compound, symmetry, functional, shortest wavelength with anomalous dispersion in a waveguide [nm]
cubic magnesium beryllium telluride (MgBe7Te8), "F-43m, No. 216", "MPB, on r2SCAN+rVV10 with the gap of HSE06", 638